First-principles data

compound; symmetry; functional; result; experiment
La2Ir3PtSi4; P-4m2; DFT (PBE); compression modulus 146 GPa; -
Ca5CdSn3; P63/mcm; DFT (r2SCAN); theoretical band gap 0.0 eV; -
CoAlO3; R3c; DFT (r2SCAN); signed distance to the hull of all other phases (positive above) 12 meV/atom; -
CaSnN2; I41/amd; DFT (r2SCAN); "ρ 5.81 g/cm3; signed distance to the hull of all other phases (positive above) 99 meV/atom; E_coh 4.24 eV per atom"; -
magnesium silicide; Fm-3m; r²SCANh; formation energy from the elements -0.2 eV per atom; formation enthalpy -63.59 kJ/mol (cubic)
RbCrH2O; C2; DFT (r2SCAN); mean atomic volume 14 Å^3/atom; -
HfMoI2Br5; Pc; r²SCAN+U+rVV10; mean atomic volume 37 Å^3/atom; -
La3Ni2O6; I4/mmm; DFT (PBE); magnetic moment per atom 0.1 μB per atom; -
cesium selenide; Fm-3m; DFT (r2SCAN); mean atomic volume 50 Å^3/atom; -
LiMnPd2O4; Cccm; hybrid DFT (HSE06); theoretical band gap 2.9 eV; -
Pb2OICl; Cmme; hybrid DFT (HSE06); theoretical band gap 2.6 eV; -
NaLi4F5; C2/m; hybrid DFT (HSE06); mean atomic volume 9 Å^3/atom; -